* orthorhombic As1 Ga1 Ni2 (space group Pmn2₁, No. 31), (0 1 0) face, 10.9-Å-thick slab: DFT-LDA work function 4.5 eV
* Bi1 Sb1 Se1 Te2, chlorine substituting for selenium (ClSe) in a sheet, substitution level 1/4: GGA-PBE work function 4.1 eV
* orthorhombic Mn1 W1 (space group Cmmm, No. 65), (0 1 0) face, 10.7-Å-thick slab: GGA-PBEsol work function 4.8 eV
* tetragonal As2 Cu2 Sr1 (space group I4/mmm, No. 139), (1 0 1) face, 11.6-Å-thick slab: RPBE work function 4.5 eV
* MnCoAlSi (space group F-43m), (110) surface, 7.9 Å film: GGA-PBE (remark: doubtful) work function 4.8 eV
* tetragonal In2 Ni1 (space group I4/mcm, No. 140), (1 0 1) face, 6.3-Å-thick slab: GGA-PBEsol work function 4.1 eV
* fcc Cu, (1 1 0) face, 5.0-Å-thick slab: GGA-PBEsol work function 4.6 eV; vs experiment: work function 4.5 eV (single crystal, (110) face, angle-resolved photoemission)
* tetragonal Cu1 O2 Sn1 (space group P4mm, No. 99), sheet, 4-layer slab: r2SCAN+SOC work function 5.2 eV
* rhombohedral Ta1 W3 (space group R-3m, No. 166), (0001) face, 3.7-Å-thick slab: GGA-PBE work function 4.1 eV
* rock salt NiO, (1 1 0) face, 8.6-Å-thick slab: optB86b-vdW (remark: doubtful) work function 5.0 eV; vs experiment: NiO (NaCl type, Fm-3m): work function 5.55 eV
* Ga3 Lu1, (111) film, ≈10 Å thick, Ga → In substitution at the outermost Ga sites: GGA-PBEsol work function 4.0 eV
* monoclinic Au3 Cu1 Sn4 (space group C2/m, No. 12), (1 0 0) face, 16.1-Å-thick slab: DFT-LDA work function 4.5 eV
* rhombohedral Ga2 Se2 Te1 (space group R-3m, No. 166), sheet, 3-layer slab: rev-vdW-DF2 work function 5.5 eV
* tetragonal As1 Ga1 Mo1 (space group I4mm, No. 107), (1 0 0) face, 6.6-Å-thick slab: r²SCAN work function 4.5 eV
* tetragonal As1 Cu2 (space group P4/nmm, No. 129), (1 0 0) face, 3.7-Å-thick slab: r2SCAN+rVV10 work function 5.1 eV
* monoclinic ordered TiGe₀.₅Si₁.₅ (space group P2/c, No. 13), (0 0 1) face, 6.4-Å-thick slab: r²SCAN work function 3.9 eV
* TaNbN2 (space group P-6m2), (11-20) surface, 5.9 Å film: GGA-PBE work function 4.2 eV
* tetragonal Hf1 N3 Zr2 (space group I4/mmm, No. 139), (0 0 1) face, 13.7-Å-thick slab: GGA-PBE work function 2.1 eV
* Sn (space group P63/mmc), (0001) surface, 15.3 Å film, hydrogen-capped: GGA-PBE work function 4.6 eV
* Hf1 S1 Se1, iodine substituting for selenium (ISe) (site 1 of 3) in a sheet, substitution level 1/9: r²SCAN (remark: doubtful) work function 4.9 eV
* TiSi (space group Cmmm), (010) surface, 4.1 Å film: GGA-PBEsol work function 3.7 eV
* Mo2S3Se, P substituting for S (site 2 of 3) in a sheet, 5.56% P: r²SCAN (remark: doubtful) work function 5.7 eV
* L21 Ru₂FeSn, (1 1 0) face, 8.7-Å-thick slab: r²SCAN (remark: doubtful) work function 4.5 eV
* HfTe2 (space group P-3m1), sheet, 3 layers: GGA-PBEsol work function 4.8 eV
* orthorhombic Nb1 P1 Zr1 (space group Pnma, No. 62), (0 0 1) face, 4.1-Å-thick slab: GGA-PBEsol work function 3.9 eV
* trigonal As1 Cu1 Ga1 Pt1 (space group P3m1, No. 156), (11-20) face, 3.8-Å-thick slab: GGA-PBEsol work function 4.6 eV
* B3N2P (space group P3m1), (11-20) surface, 4.1 Å film: GGA-PBEsol work function 5.3 eV
* monoclinic S5 Se3 Sn2 Zr2 (space group Pm, No. 6), sheet, 1L: PBE+D3(BJ) (remark: doubtful) work function 6.0 eV
* B2 CoAl, (1 1 0) face, 10.0-Å-thick slab: GGA-PBEsol work function 5.0 eV
* Ga2PAs (space group C2/m), (001) surface, 13.4 Å film: DFT-LDA work function 4.6 eV
* rhombohedral Ga1 Ge1 Sb1 Te4 (space group R3m, No. 160), sheet, 2-layer slab: r²SCAN (remark: doubtful) work function 5.1 eV
* orthorhombic Pd1 Pt1 W1 (space group Imm2, No. 44), (1 0 0) face, 5.5-Å-thick slab: rev-vdW-DF2 work function 5.2 eV